Calculated properties

Task: estimate the optB86b-vdW on r2SCAN geometries result for Co replacing Si (Co_{Si}) in cubic Mo3Si in Pm-3n.
Answer: magnetic moment on the Co atom 0.42 μB